Calculated properties

Within DD-PBE0, interstitial H in amorphous Ga-Zn oxide (Ga:Zn = 1:5) (mean over samples, Fermi level at the conduction band minimum, against ½H2) (remark: a learned potential made the glass; not checked against measurements) is found to have a formation energy at the most stable site (charge +1) of -0.42 eV and a formation energy at the most stable site (charge -1, counting only the hydride at -1) of -0.20 eV.